First-principles data

r2SCAN on HSE06 geometries predicts that the complex formed by niobium on the zirconium site and an oxygen self-interstitial in m-ZrO2 (charge 0, spin 1/2, about C1 symmetry, nucleus: Zr with 8 O at 2.05 to 2.38 Å, 2.19 Å from the atom with the most spin) (remark: this charge is never the stable one; the isotropic part is numerically unsure by about 3 MHz; the isotropic part lacks core polarization; in a test radical the isotropic part was over 25% off the all-electron value) has a ⁹¹Zr isotropic hyperfine coupling constant of 11.0 MHz.